Computed values

Crystal  System  Theory  Remark  Harmonic Gibbs free energy of adsorption at 10 Pa and 200 °C [eV]  Harmonic Gibbs free energy of adsorption at 10 Pa and 300 °C [eV]  Harmonic Gibbs free energy of adsorption at 10 Pa and 400 °C [eV]
SiH3OC(CH3)(CHC(CH3)(O)) on the (10-11) surface of ruthenium  -  r2SCAN+rVV10//rev-vdW-DF2  the same calculation in rev-vdW-DF2 missed its lab check on binding energies; a lower, chelated state may have been missed; some starts fell apart, so it may be short-lived  -0.04  0.23  0.51
adsorbed Al(C2H5)2(acac) on the mixed Al/Co-terminated CoAl(110) surface  acac: acetylacetonate  optB88-vdW//rev-vdW-DF2  the same calculation in rev-vdW-DF2 missed its lab check on binding energies; the program warned about an electronic state  -0.30  0.05  0.40
atomic I adsorbed on Ni/Si-terminated NiSi(111)  -  r2SCAN+rVV10//rev-vdW-DF2  the same calculation in rev-vdW-DF2 missed its lab check on binding energies  -1.92  -1.72  -1.51
AlH(N(CH3)2)2 adsorbed on Al-terminated Al3Ta(110)  -  rev-vdW-DF2  this method missed its lab check on binding energies  -1.46  -1.15  -0.83
W(110) with adsorbed WOBr3  -  rev-vdW-DF2  this method missed its lab check on binding energies; a bond is so stretched that an adsorbate may be little more than its pieces; some starts fell apart, so it may be short-lived  -3.79  -3.48  -3.17
Rh(C2H4)2Cp adsorbed on Al/Rh-terminated RhAl(110)  -  optB88-vdW//rev-vdW-DF2  the same calculation in rev-vdW-DF2 missed its lab check on binding energies  0.49  0.75  1.01
adsorbed CH3CH2CH3 on the Si-terminated (011) surface of MnP-type RhSi (axis convention b < a < c)  -  r2SCAN+rVV10//rev-vdW-DF2  the same calculation in rev-vdW-DF2 missed its lab check on binding energies  0.66  0.87  1.08
Cu(111) with adsorbed CH3NCH2  -  rev-vdW-DF2  this method missed its lab check on binding energies  0.45  0.69  0.93
adsorbed CH3Br on silicon-terminated MoSi2(10-11) (hexagonal polymorph)  -  r2SCAN+rVV10//rev-vdW-DF2  the same calculation in rev-vdW-DF2 missed its lab check on binding energies  0.63  0.83  1.03
CH2NH/ScSi(010) (Sc/Si-terminated, axis convention c < a < b)  -  r2SCAN+rVV10//rev-vdW-DF2  the same calculation in rev-vdW-DF2 missed its lab check on binding energies  -0.68  -0.43  -0.18
CH3CH(CH3)NCHCH3/NiAl(110) with mixed Al/Ni termination  -  rev-vdW-DF2  this method missed its lab check on binding energies  0.34  0.60  0.86
AlH2Cp adsorbed on Al-terminated θ-CuAl2(001)  -  optB88-vdW//rev-vdW-DF2  the same calculation in rev-vdW-DF2 missed its lab check on binding energies  -0.43  -0.16  0.11
Mo(110) with adsorbed CH3CCH  -  optB88-vdW//rev-vdW-DF2  the same calculation in rev-vdW-DF2 missed its lab check on binding energies  -2.58  -2.31  -2.04
Ni-terminated δ-Ni2Si(100) (axes b < a < c) with adsorbed cyclo[C(CH2CH3)(SiI3)CHCHCHCH]  -  optB88-vdW//rev-vdW-DF2  the same calculation in rev-vdW-DF2 missed its lab check on binding energies  -0.45  -0.11  0.21
WOF3 adsorbed on the Si-terminated (112) surface of tetragonal WSi2  -  RPBE//rev-vdW-DF2  the same calculation in rev-vdW-DF2 missed its lab check on binding energies; some starts fell apart, so it may be short-lived  -0.69  -0.39  -0.08
SiI3N(CH3)2* on Si-terminated C54-TiSi2(111)  -  rev-vdW-DF2  this method missed its lab check on binding energies  0.56  0.85  1.14
CH3CH2CH2CH3 adsorbed on Si-terminated ZrSi2(021) (axes c < a < b)  -  optB88-vdW//rev-vdW-DF2  the same calculation in rev-vdW-DF2 missed its lab check on binding energies  0.65  0.87  1.09
Co(0001) with adsorbed BH2Cl  -  rev-vdW-DF2  this method missed its lab check on binding energies  -0.77  -0.51  -0.25
SiH2I2/CoSi2(110) with mixed Co/Si termination  -  rev-vdW-DF2  this method missed its lab check on binding energies  0.34  0.60  0.85
CH3I/Ti5Si3(0001) with mixed Si/Ti termination  -  RPBE//rev-vdW-DF2  the same calculation in rev-vdW-DF2 missed its lab check on binding energies; its magnetic state may differ from rev-vdW-DF2's; the program warned about an electronic state; some starts fell apart, so it may be short-lived  0.59  0.80  1.02
SiI3N(C(CH3)(NCH3))(CH3) adsorbed on a cobalt/silicon-terminated CoSi(100) slab  -  r2SCAN+rVV10//rev-vdW-DF2  the same calculation in rev-vdW-DF2 missed its lab check on binding energies; a lower, chelated state may have been missed; some starts fell apart, so it may be short-lived; the slab's lower magnetic state isn't used  -0.55  -0.19  0.16
CH4/Al3Sc(111) with mixed Al/Sc termination  -  rev-vdW-DF2  this method missed its lab check on binding energies  0.68  0.84  1.01
NH3 adsorbate on NiSi2(111), Si-terminated  -  r2SCAN+rVV10//rev-vdW-DF2  the same calculation in rev-vdW-DF2 missed its lab check on binding energies  0.18  0.40  0.61
RuF5 adsorbed on Ru/Si-terminated CsCl-type RuSi(110)  -  RPBE//rev-vdW-DF2  the same calculation in rev-vdW-DF2 missed its lab check on binding energies; some starts fell apart, so it may be short-lived  -1.94  -1.70  -1.46
SiF2I2 adsorbate on Mo5Si3(110), Si-terminated  -  r2SCAN+rVV10//rev-vdW-DF2  the same calculation in rev-vdW-DF2 missed its lab check on binding energies  0.72  0.97  1.23
Rh(111) with adsorbed HF  -  optB88-vdW//rev-vdW-DF2  the same calculation in rev-vdW-DF2 missed its lab check on binding energies  0.67  0.85  1.02
Ir(acac)3 adsorbed on Ir(111)  acac: acetylacetonate  rev-vdW-DF2  this method missed its lab check on binding energies  -0.45  -0.06  0.32
NbCl5 adsorbed on Si-terminated NbSi2(10-12)  -  rev-vdW-DF2  this method missed its lab check on binding energies  -1.12  -0.83  -0.54
chd adsorbed on N/Ti-terminated TiN(100)  chd: 1,3-cyclohexadiene  rev-vdW-DF2  this method missed its lab check on binding energies  0.47  0.72  0.97
Ni(111) with adsorbed O2  -  optB88-vdW//rev-vdW-DF2  the same calculation in rev-vdW-DF2 missed its lab check on binding energies  -0.52  -0.28  -0.04
Al(CH3CH(CH2)CH3)F2 adsorbed at the (110) face of Al3Ti with Al termination  -  RPBE//rev-vdW-DF2  the same calculation in rev-vdW-DF2 missed its lab check on binding energies  0.32  0.60  0.88
PF3(ads) on IrSi(011) (b < a < c setting) with outermost Si layer  -  r2SCAN+rVV10//rev-vdW-DF2  the same calculation in rev-vdW-DF2 missed its lab check on binding energies  -0.41  -0.16  0.09